First-principles data

compound & symmetry & method & result \\
\hline
C11H10BrNO2 & P21 & HSE & calculated energy gap 3.9 eV \\
monoclinic SrZn₂Sn₂ intermetallic & P2₁/m & r²SCAN & mean Sr Bader volume 20.7 Å3; mean Zn Bader volume 19.6 Å3; mean Sn Bader volume 30.9 Å3 \\
antifluorite K₂PtCl₆ & Fm-3m & r2SCAN+rVV10 & single-crystal elastic constant C11 32.8 GPa; single-crystal elastic constant C12 16.1 GPa; single-crystal elastic constant C44 14.2 GPa \\
monoclinic La₃Cu₃Ag intermetallic & C2/m & r²SCAN & mean atoms-in-molecules (AIM) charge on La 1.20 e; mean atoms-in-molecules (AIM) charge on Cu -0.92 e; mean atoms-in-molecules (AIM) charge on Ag -0.86 e \\
TiCuGa & Immm & r²SCAN & volume 14 A^3/atom \\
monoclinic Bi₅Ge₂O₁₂ & C2/m & r²SCAN & zz component of the Ge electric-field-gradient tensor in its principal axis system -7.90 ×10²¹ V/m²; ηQ(Ge) 0.54; magnitude of e²qQ/h at the Ge site 37.4 MHz; highest-frequency Ge NQR line 6.09 MHz \\
β-BaAlF₅ & - & r²SCAN & single-crystal elastic constant C11 85.2 GPa; single-crystal elastic constant C12 34.0 GPa; single-crystal elastic constant C13 29.1 GPa; single-crystal elastic constant C22 92.6 GPa; single-crystal elastic constant C23 41.9 GPa; single-crystal elastic constant C33 84.4 GPa \\
W3MoTe2Se2S4 & P3m1 & r2SCAN+rVV10 & R(450 nm) 43 %; R(550 nm) 40 %; R(633 nm) 40 %; R(650 nm) 40 % \\